Computed values

rVV10 run on WVSe₂Te₂ [P6̄m2] finished: a = 3.477 Å, lattice parameter c = 13.64 Å
PBEsol run on Sn₅Ge₂Si₃ [R3m], thallium-for-tin substitution (TlSn) (site 2 of 5), Tl doping level: 6.67% finished: a = 4.215 Å, lattice parameter c = 53.44 Å, average distance from the dopant site to its 4 nearest neighbors = 2.715 Å, volume change per atom = -0.079 %
r2SCAN run on Ti2HfCN2 [P-3m1] finished: a = 3.116 Å, lattice parameter c = 7.512 Å, mass density = 8.264 g/cm3, average nearest-neighbor distance ⟨d_NN⟩ = 2.167 Å, separation of the closest pair of atoms = 2.141 Å
PBE+D3(BJ) run on Hf₃Ta₂S₆Se₄ [P3m1], phosphorus-for-selenium substitution (PSe) (site 4 of 4), 1/12 substitution finished: a = 3.526 Å, lattice parameter c = 29.36 Å, average distance from the dopant site to its 3 nearest neighbors = 2.552 Å, volume change per atom = -0.928 %
PBE run on SrPbTi₂O₆ [P4mm], bismuth-for-titanium substitution (BiTi) (site 2 of 2), Bi doping level: 25% finished: a = 3.914 Å, lattice parameter c = 9.529 Å, average distance from the dopant site to its 5 nearest neighbors = 2.193 Å, volume change per atom = 15.59 %
PBEsol run on Sn₂GeSiO₈ [Cmmm] finished: a = 6.362 Å, lattice parameter b = 6.491 Å, lattice parameter c = 6.021 Å
PBE run on MgAl₂ [Cmmm] finished: a = 4.190 Å, lattice parameter b = 12.58 Å, lattice parameter c = 4.166 Å, mass density = 2.368 g/cm3, average nearest-neighbor distance ⟨d_NN⟩ = 2.924 Å, separation of the closest pair of atoms = 2.918 Å
PBE+D3(BJ) run on WMoS₄ [P3̄m1] finished: a = 3.152 Å, lattice parameter c = 24.24 Å
PBEsol run on MgLu₂S₄ [I4₁/amd], gallium-for-magnesium substitution (GaMg), 1/4 substitution finished: a = 7.665 Å, lattice parameter c = 10.81 Å, average distance from the dopant site to its 4 nearest neighbors = 2.411 Å, volume change per atom = -0.850 %
PBEsol run on LuSi₂NbO₈ [I4̄m2], iron-for-silicon substitution (FeSi) (site 1 of 2), 1/6 substitution finished: a = 6.594 Å, lattice parameter c = 5.989 Å, average distance from the dopant site to its 4 nearest neighbors = 1.722 Å, volume change per atom = 1.113 %
PBE run on CoNiAl₂ [P4/mmm] finished: a = 2.892 Å, lattice parameter c = 5.690 Å, mass density = 5.987 g/cm3, average nearest-neighbor distance ⟨d_NN⟩ = 2.484 Å, separation of the closest pair of atoms = 2.477 Å
PBEsol run on AlInN2 [R-3m] finished: a = 3.076 Å, lattice parameter c = 15.26 Å